DFT results

When diamond(100)-(2×1), with one H on each dimer atom, after replacing 11.9 H per nm² by F (A = 1.01 nm² per surface cell) is calculated with r2SCAN+rVV10 (remark: from a provisional projection), the ICOHP(F-C), mean for added F bonded to 1 C is -12.52 eV and the average F–C ICOBI of added F atoms coordinated to 1 C is 0.90.